Computed values

According to binary-encounter-Bethe (BEB) theory on G0W0 levels//ωB97X-D3(BJ), gaseous In(acac) (name: (acetylacetonato)indium) (remark: not checked against measurements) has an electron energy at the ionization cross section maximum of 78 eV.
At the r2SCAN+rVV10//rev-vdW-DF2 level, the elementary step Si3H8* → SiH3SiHSiH3* + H* on the Cl-precovered (8.9 per nm²) Si-terminated IrSi(011) surface, axes b < a < c (surface cell area 1.57 nm²) (remark: the same calculation in rev-vdW-DF2 missed its lab check on clean surfaces' barriers; it binds differently on the clean surface; the clean surface's value is doubtful) shows a change in transition-state energy from the clean surface, with both energies relative to the gas of 0.98 eV.
At the HSE06 (partly with r2SCAN force constants) + T-matrix and Boltzmann transport level, tellurium at a substitutional site (Te_Si) in silicon (Si) (electrically neutral, 1x10^20 defects/cc) (remark: the same calculation in r2SCAN missed its lab check; rough, as its electronic state depends on the k-points; the force constants are rough) shows a κ_lat at 300 K with the defects modeled as pure mass disorder of 76.8 W/m·K and a lattice thermal conductivity at 300 K with defect scattering from force-constant changes only of 84.4 W/m·K.
According to r2SCAN-D4/SMD//B3LYP-D4, the Ge-O hydrolysis step in acidic wet etching of GeO2 (modeled by the Ge(OH)3-OGe(OH)3 cluster) with aqueous H3O⁺ (microsolvated by 2 extra waters, 1 mol/L etchant, associative route) (remark: this method missed its lab check; the change with temperature is unreliable; probably too high, as the hydronium must stay beside the bond) has a log10 k (Eyring, per bond, k in s⁻¹, 80 °C, 1 M etchant) of 5.7 and a log10 k (Eyring, per bond, k in s⁻¹, 160 °C, 1 M etchant) of 5.3.
At the rev-vdW-DF2 level, the elementary step HCOOH* + * → COOH* + H* on Co(0001) (remark: the barrier may be far too high, as the path may not begin at the reactant's lowest pose; the saddle is mainly another motion than the bond's breaking) shows a magnitude of the imaginary frequency at the transition state in the rigid-slab approximation of 52 cm^-1, a net charge on the adsorbate at the saddle point (Bader partitioning) of -0.56 e and a zero-point energy correction to the forward activation energy of -0.08 eV.
At the PBE0-D3(BJ)/SMD//B3LYP-D4 with no outer waters level, the aqueous conversion of [Ca(C2O4)(OH)(H2O)6]⁻ (distorted dodecahedral, singlet, ligand bound by 1 carboxyl O) to [Ca(C2O4)(OH)(H2O)4]⁻ (capped trigonal prismatic, singlet, ligand bound by 2 carboxyl O) (balanced by liquid water; ligand, in any protonation state: oxalate) (remark: not checked against measurements) shows a change in standard Gibbs free energy at 25 °C of -23.2 kJ/mol.
At the PBEsol ΔSCF on HSE06 geometries level, a Si atom (bonded to 3 O at 1.61 to 1.63 Å and 1 Si at 2.38 Å; 1.3 Å from the defect's centre; 2.3 Å into the amorphous SiO2 from the SiO2/HfO2 interface nearest the channel's upper face) at an O vacancy (charge 0; 2.1 Å into the amorphous SiO2 from the SiO2/HfO2 interface nearest the channel's upper face) in a stack of Si(001)/SiO2/HfO2 stack (remark: atoms' shifts narrowly missed their lab check; one small model of the interface; the frozen core made Si's shifts 12% too large in test molecules) shows a defect-induced shift in the Si 2p binding energy of the same atom of -0.56 eV, a contribution of initial-state effects to the silicon 2p XPS shift compared with the same atom without the defect of -0.15 eV and a final-state contribution to the Si 2p core-level shift relative to the same atom without the defect of -0.41 eV.
At the r2SCAN molecular dynamics level, the recoil ejection of MoF from the surface of pristine Mo(100) after an uptake of 1.3 F atoms nm⁻² (outward normal recoil on the MoF moiety as a whole, bridging ligands shared with neighbours included, surface coordination 9 Mo-Mo/1 F-Mo, Mo 1.69 Å down from the highest atom, 0.79 nm² surface cell, 0 K, 7.926 eV, one trajectory) shows a normal translational energy of MoF at t = 167.04 fs of 0.73 eV and a normal translational energy of MoF at t = 219.34 fs of 0.42 eV.
According to r2SCAN, Mn at the Σ9 (114)[1-10] symmetric tilt boundary in face-centred cubic Ir (on Ir sites, solute coverage 3.19 atoms/nm²) (remark: a lower structure may exist) has a minimum Mn-Mn distance of 2.72 Å, a shortest Mn-Ir contact of 2.74 Å, a Mn solute Bader net charge of 0.97 e, a solute-induced expansion normal to the boundary (relative to the clean boundary) of -0.02 Å and a μ(Mn solute) of 3.98 μB.
At the PBEsol level, polar orthorhombic (Pca21) Hf0.25Zr0.75O2 with Al on 12.5% of the cation sites and compensating vacancies on 3.12% of the O sites (stress-free, one quasi-random Zr21Hf7Al4O62 cell, single domain, axis 1 the long one and 3 along the polarization as counted from fluorite) (remark: not checked against measurements; a more distorted form of the stress-free polar phase is lower) shows a piezoelectric tensor element e31 of -1.87 C/m², a piezoelectric tensor element e32 of -2.17 C/m², a piezoelectric tensor element e15 of -0.08 C/m² and a piezoelectric tensor element e24 of 0.63 C/m².
At the TASK on r2SCAN geometries level, ZnTe (F-43m) with a substitutional indium concentration of 1.1×10²¹ cm⁻³ (6.25% of the zinc sublattice) (neutral dopants in a periodic supercell, lattice constants fixed at the undoped r2SCAN+rVV10 values, without SOC) (remark: not checked against measurements; one dopant per cell can't show mixed charge states) shows a number of free carriers each dopant contributes to the host bands of 0.00.
According to optB88-vdW//rev-vdW-DF2, the reaction 1/2 [Cu(Me-amd)]2(g) + 7/2 [AlH(CH3)2]2(g) → CuAl2(s) + Al(Me-amd)(CH3)2(g) + 4 Al(CH3)3(g) + 7/2 H2(g) (Me-amd: N,N'-dimethylacetamidinate) (remark: this method missed its lab check, putting depositions too far uphill) has a ΔE_elec of reaction of 0.18 eV, a free energy change of the reaction at 200 °C, 1 bar of each gas of -3.16 eV, a free energy change of the reaction at 300 °C, 1 bar of each gas of -3.80 eV and a free energy change of the reaction at 400 °C, 1 bar of each gas of -4.44 eV.
According to HSE06 on r2SCAN geometries, a Ga atom (bonded to 4 O; 1.82 Å from the defect) at an O vacancy (charge +2; the missing O was bonded to 2 Ga and 2 Zn; nearest metals Ga at 1.8 Å, Ga at 2.0 Å, Zn at 2.1 Å, Zn at 2.6 Å and Zn at 3.4 Å) in amorphous Ga-Zn oxide (Ga:Zn = 1:1) (remark: such values missed their lab check; a learned potential made the glass) has a quadrupole interaction constant C_Q of the ⁷¹Ga nucleus of 12.8 MHz.
At the LAK on r2SCAN geometries level, an O atom (bonded to 3 Ga at 1.80 to 1.99 Å) in amorphous Ga2O3 (defect-free, quenched sample 7) (remark: such values missed their lab check; a learned potential made the glass) shows a ¹⁷O quadrupolar coupling constant C_Q of 3.57 MHz.
At the RPBE//r2SCAN+rVV10 level, the reaction O-BBr2* + H2O → O-BBr(OH)* + HBr (co-reactant's ligand exchange; following O-H* + BBr3 → O-BBr2* + HBr; the grafted B is bonded to one O of the surface) on (101)-oriented alpha-cristobalite SiO2 with a silanol number of 4.9 OH/nm2 (all single silanols) (1.63 nm² supercell) (remark: not checked against measurements) shows a pre-reaction adsorption energy (negative = energetically favorable) of -0.49 eV, a ΔE_rxn (separated reactants → separated products) of -0.60 eV, a reaction energy at the best site found, after byproduct desorption and relative to the separated reactants of -0.67 eV, a ΔE (separated reactants → adsorbed products, before desorption) of -0.73 eV and a volatile by-product desorption energy of 0.13 eV.
According to HSE06-D3//r2SCAN+rVV10, hexafluoroacetylacetone (enol) adsorbed on fluorinated monoclinic ZrO2(-111), with 18.0 F per nm² (adsorbed without dissociation, 0.75/nm²) (remark: not checked against measurements; the surface is metastable, as it has a lower form; a bond of the surface opens) has a ΔE_ads (negative means binding) of -1.23 eV.
According to PBEsol, MgAl2O4 (space group Fd-3m) (spinel structure, in tension along [100], other stresses relaxed) has a true tensile stress at 15% strain of 21.9 GPa.
At the harmonic transition-state theory on optB88-vdW//rev-vdW-DF2 level, the reaction Zr(C2H5)CpCl2* → Zr(C2H4)CpCl2* + H* on Al-terminated D023-ZrAl3(110) (remark: the same calculation in rev-vdW-DF2 missed its lab check on barriers; the barrier may be too low, as DFT didn't follow the whole path; the barrier may be far too high, as the path may not begin at the reactant's lowest pose) shows a log₁₀(k_−1/s⁻¹), reverse step, per site with θ = 1 for each reacting adsorbate, T = 300 °C of 4.9.
According to r2SCAN+rVV10, the band of the skeletal bend at C bonded to three C and Ru (the 3rd highest in wavenumber of 3 such; 2 modes per cell) at the reacting site after the step Ru(dmbd)(CO)3 → Ru(dmbd)(CO)2* + CO* (dmbd = 2,3-dimethylbutadiene) on adsorbate-free W(110) (cell area 1.1 nm²) (remark: the product may have lower forms) has a relative weight of the specified vibration in the band of 32 %.
According to r2SCAN, a tungsten interstitial (W_i) in m-hafnium oxide (remark: the spin is unsure; a lower state may be missing) has a no. of unpaired electrons for defect charge -1 of 1, a no. of unpaired electrons for defect charge -2 of 0.0 and a W local moment for q = -1 (PAW sphere) of 0.75 μB.
According to PBEsol ΔSCF on HSE06 geometries, an O atom (bonded to 2 Si at 1.61 to 1.65 Å with an angle of 134°; 3.4 Å from the defect's centre; 1.3 Å into the amorphous SiO2 from the interface) at a Ge dangling bond (backed by two Si and one Ge) (charge -1; 0.7 Å into the Si0.5Ge0.5 from the interface) in a stack of SiO2 on relaxed Si0.5Ge0.5(001) (remark: atoms' shifts narrowly missed their lab check; one small model of the interface; the alloy is an ordered stand-in) has an O 1s XPS peak shift toward higher binding energy from the average position inside the amorphous SiO2 before the defect is introduced of -1.32 eV, an initial-state (IS) core-level shift ΔE_IS of O 1s, with the mean binding energy inside the defect-free amorphous SiO2 taken as zero of -0.54 eV and a final-state contribution to the O 1s core-level shift relative to the mean line inside defect-free amorphous SiO2 of -0.78 eV.
According to one-shot HSE06 on r2SCAN+rVV10 orbitals and geometries, an isolated slab with 6 metal-atom layers built from bulk P21/c Hf0.5Zr0.5O2 in the (111) orientation (Hf and Zr in alternate planes, bare, doped with 1 Ge for Hf per 49 Å² cell, dopants in the outermost cation layer) (remark: not checked against measurements; includes a lasting rearrangement of the host) has an energy of solution of germanium from rutile GeO2, forming monoclinic HfO2 of 0.075 eV per Ge.
At the HSE06 level, the titanium-zinc pair (Ti_Al–Zn_Al) in aluminum nitride (AlN) (charge -1, spin 1/2, about Cs symmetry, nucleus: Ti with 4 N at 1.90 to 2.10 Å, part of the defect and with the most spin) (remark: transition-metal guests' couplings missed their lab check; much of the isotropic part may be the PAW potential's error; the orbital term is left out, and may be large) shows an isotropic HFCC of titanium-47 of 39.4 MHz.
At the r2SCAN ΔSCF level, an O atom (neighbours In at 2.13 Å (which has 5 O), In at 2.16 Å (5 O), In at 2.23 Å (6 O), In at 2.27 Å (6 O); 2.84 Å from the defect) at an O vacancy (charge 0; the missing O was bonded to 1 In, 1 Ga and 1 Zn; nearest metals Ga at 1.7 Å, Zn at 1.7 Å, In at 2.2 Å, In at 3.0 Å and Zn at 3.3 Å) in amorphous 2:1:3 indium-gallium-zinc oxide (remark: not checked against measurements; a learned potential made the glass) shows an O 1s binding energy relative to the average for oxygen in the defect-free film of 0.00 eV.